DFT results

compound & case & functional & remark & gallium-71 quadrupolar coupling C_Q [MHz] & quadrupolar asymmetry \\
\hline
melt-quenched amorphous InGaZnO$_{4}$ (quench rate 270 K/ps) & Ga atom (bonded to 4 O and 1 H; to 5 O without the defect; 1.82 Å from the defect) at an O vacancy holding one H (charge +1; as H on metal; the missing O was bonded to 1 In, 1 Ga and 1 Zn; nearest metals Ga at 1.8 Å, Zn at 1.9 Å, In at 2.2 Å, Zn at 3.2 Å and Ga at 3.2 Å) & DFT-r2SCAN & such values missed their lab check; a learned potential made the glass & -17.4 & 0.22 \\